Computed values

ordered Ba0.5Sr0.25Ca0.25Se (P2/m, #10) was studied in DFT-PBEsol, where its harmonic mean of the directional hole effective masses equals 0.442 mₑ, its arithmetic mean of the Voigt and Reuss shear moduli equals 25.88 GPa, its Young's modulus (Voigt–Reuss–Hill average) equals 64.86 GPa, its VRH Poisson's ratio equals 0.253 and its longitudinal sound speed in the polycrystalline material equals 4.047 km/s.
CsGaAsH (P3m1, #156) was studied in DFT-PBEsol (remark: doubtful: two programs disagree under PBEsol), where its harmonic mean of the directional hole effective masses equals 0.748 mₑ.
Zn2SiGeSe6 (R3) was studied in HSE06+D3(BJ), where its harmonic mean of the directional hole effective masses equals 0.345 mₑ and its alloy formation enthalpy from the R-3 parent compounds ZnGeSe3 and ZnSiSe3 equals 0.797 meV per atom.
Within DFT-PBEsol, Tl2NiBr5 (I4mm, #107) (remark: doubtful: the gap is so narrow that the bands may be inverted) is found to have a harmonic mean of the directional hole effective masses of 1.095 mₑ.
MnGeF6 (P-1) was studied in DFT-HSE06 (remark: doubtful), where its harmonic mean of the directional hole effective masses equals 2.785 mₑ.
Within DFT-PBEsol, ZnBr3 (C2, #5) is found to have a harmonic mean of the directional hole effective masses of 1.891 mₑ, an arithmetic mean of the Voigt and Reuss shear moduli of 3.99 GPa, a Young's modulus (Voigt–Reuss–Hill average) of 9.51 GPa, a VRH Poisson's ratio of 0.192 and a longitudinal sound speed in the polycrystalline material of 1.643 km/s.
Na2BeGeS4 (I-4, #82) was studied in HLE17, where its harmonic mean of the directional hole effective masses equals 0.858 mₑ.
Within rVV10, SiBiTe3 (P-31m, #162) is found to have a harmonic mean of the directional hole effective masses of 0.275 mₑ, an arithmetic mean of the Voigt and Reuss shear moduli of 12.18 GPa, a Young's modulus (Voigt–Reuss–Hill average) of 31.42 GPa, an elastic stiffness coefficient c11 of 57.14 GPa and an elastic stiffness coefficient c12 of 20.16 GPa.
CsAlSe2 (Ama2, #40) was studied in DFT-r2SCAN (remark: doubtful), where its harmonic mean of the directional hole effective masses equals 2.297 mₑ.
CsMgTlF4 (I4mm, #107) was studied in DFT-PBEsol, where its harmonic mean of the directional hole effective masses equals 1.214 mₑ, its arithmetic mean of the Voigt and Reuss shear moduli equals 12.65 GPa, its Young's modulus (Voigt–Reuss–Hill average) equals 33.74 GPa, its elastic stiffness coefficient c11 equals 74.73 GPa and its elastic stiffness coefficient c12 equals 30.25 GPa.
Within r2SCAN-L, Sn2Sb2STe4 (P-3m1, #164) (remark: doubtful: the gap is so narrow that the bands may be inverted) is found to have a harmonic mean of the directional hole effective masses of 0.093 mₑ.
NaLiPdF6 (P312, #149) was studied in DFT-HSE06 (remark: doubtful), where its harmonic mean of the directional hole effective masses equals 5.441 mₑ.